| Compound | System | Method | Remark | Result |
|---|---|---|---|---|
| the gas-phase protolysis Cu(P(CH3)3)Cp + HCl → Cu(P(CH3)3)Cl + CpH | - | ωB97M-V//ωB97X-D3(BJ) | this method missed its lab check on activation energies | activation enthalpy at 298 K (from separated reactants, singlet path) 4.2 kJ/mol |
| Cu(acac) + Si<sub>2</sub>H<sub>6</sub> → Cu(SiH<sub>3</sub>)<sub>2</sub>(acac) (oxidative addition, gas phase) | acac: acetylacetonate | PW6B95-D3(BJ)//ωB97X-D3(BJ) | the same calculation in ωB97M-V missed its lab check on activation energies | activation enthalpy at 298 K (from separated reactants, singlet path) -81.3 kJ/mol |
| gas-phase oxidative addition Mo(EtCp)2 + CH3OH → MoH(CH3O)(EtCp)2 | - | PW6B95-D3(BJ)//ωB97X-D3(BJ) | the same calculation in ωB97M-V missed its lab check on activation energies | activation enthalpy at 298 K (from separated reactants, singlet path) 40.8 kJ/mol |
| the gas-phase protolysis Ru(C2H5)Cp(CO)2 + CH3CH2OH → Ru(CH3CH2O)(C2H5)(CO)2 + CpH | - | ωB97M-V//ωB97X-D3(BJ) | this method missed its lab check on activation energies; the saddle lies below the separated products | activation enthalpy at 298 K (from separated reactants, singlet path) 131.8 kJ/mol |
| MoF<sub>5</sub> + (CH<sub>3</sub>)<sub>3</sub>CNH<sub>2</sub> → Mo((CH<sub>3</sub>)<sub>3</sub>CNH)F<sub>4</sub> + HF (protonolysis, gas phase) | - | PW6B95-D3(BJ)//ωB97X-D3(BJ) | the same calculation in ωB97M-V missed its lab check on activation energies | activation enthalpy at 298 K (from separated reactants, doublet path) -16.7 kJ/mol |
| the gas-phase oxidative addition Pt(CH3)2(cod) + H2S → PtH(CH3)2(cod)(SH) | cod: 1,5-cyclooctadiene | PW6B95-D3(BJ)//ωB97X-D3(BJ) | the same calculation in ωB97M-V missed its lab check on activation energies; part of the path wasn't followed, so the barrier may be higher | activation enthalpy at 298 K (from separated reactants, singlet path) 85.5 kJ/mol |
| gas-phase oxygen transfer Rh(MeCp) + N2O → RhO(MeCp) + N2 | - | r2SCAN-D4//ωB97X-D3(BJ) | the same calculation in ωB97M-V missed its lab check on activation energies; a far lower saddle may exist | activation enthalpy at 298 K (from separated reactants, triplet path) -79.3 kJ/mol |
| gas-phase protolysis Hf(N(CH3)2)4 + (CH3)3CNH2 → Hf((CH3)3CNH)(N(CH3)2)3 + HN(CH3)2 | - | ωB97M-V//ωB97X-D3(BJ) | this method missed its lab check on activation energies | activation enthalpy at 298 K (from separated reactants, singlet path) -0.4 kJ/mol |
| the gas-phase protolysis AlH(CH3)F + HF → AlHF2 + CH4 | - | ωB97M-V//ωB97X-D3(BJ) | this method missed its lab check on activation energies | activation enthalpy at 298 K (from separated reactants, singlet path) -24.4 kJ/mol |
| reaction of Si(CH<sub>3</sub>)<sub>4</sub> with HI to form SiI(CH<sub>3</sub>)<sub>3</sub> and CH<sub>4</sub> in the gas phase | - | CCSD(T)//ωB97X-D3(BJ) | the same calculation in ωB97M-V missed its lab check on activation energies; its basis overbinds saddles with such heavy atoms, so the barrier is probably too low | activation enthalpy at 298 K (from separated reactants, singlet path) 143.3 kJ/mol |
| gas-phase reaction Al(CH<sub>3</sub>CH(CH<sub>3</sub>)O)(CH<sub>3</sub>)<sub>2</sub> + PH<sub>3</sub> → Al(CH<sub>3</sub>CH(CH<sub>3</sub>)O)(CH<sub>3</sub>)(PH<sub>2</sub>) + CH<sub>4</sub> | - | ωB97M-V//ωB97X-D3(BJ) | this method missed its lab check on activation energies | activation enthalpy at 298 K (from separated reactants, singlet path) 108.4 kJ/mol |
| the gas-phase protolysis MoBr4 + HCOOH → Mo(HCOO)Br3 + HBr | - | PBE0-D3(BJ)//ωB97X-D3(BJ) | the same calculation in ωB97M-V missed its lab check on activation energies | activation enthalpy at 298 K (from separated reactants, triplet path) 37.4 kJ/mol |
| reaction of SiBr(OH)<sub>3</sub> with H<sub>2</sub>O to form Si(OH)<sub>4</sub> and HBr in the gas phase | - | CCSD(T)//ωB97X-D3(BJ) | the same calculation in ωB97M-V missed its lab check on activation energies; its basis overbinds saddles with such heavy atoms, so the barrier is probably too low | activation enthalpy at 298 K (from separated reactants, singlet path) 48.3 kJ/mol |
| gas-phase insertion WH2Cp2 + SiF2 → WH(SiHF2)Cp2 | - | r2SCAN-D4//ωB97X-D3(BJ) | the same calculation in ωB97M-V missed its lab check on activation energies | activation enthalpy at 298 K (from separated reactants, singlet path) 62.9 kJ/mol |
| reaction of B(CH<sub>3</sub>)(OH)<sub>2</sub> with H<sub>2</sub>O to form B(OH)<sub>3</sub> and CH<sub>4</sub> in the gas phase | - | PW6B95-D3(BJ)//ωB97X-D3(BJ) | the same calculation in ωB97M-V missed its lab check on activation energies | activation enthalpy at 298 K (from separated reactants, singlet path) 148.0 kJ/mol |
| gas-phase conversion of VOCl<sub>3</sub> to VO(SiCl<sub>3</sub>)Cl<sub>2</sub> via silylation by SiHCl<sub>3</sub> with release of HCl | - | ωB97M-V//ωB97X-D3(BJ) | not checked against measurements | activation enthalpy at 298 K (from separated reactants, singlet path) 170.7 kJ/mol |